When tetragonal AsBa2O4S2Sc in I4/mmm, No. 139 is calculated with SCAN (remark: doubtful: it includes the strain energy of another functional's geometry), the mixing energy relative to Ba2ScAsO6 and Ba2ScAsS6 in the Fm-3m structure is 262.7 meV/atom.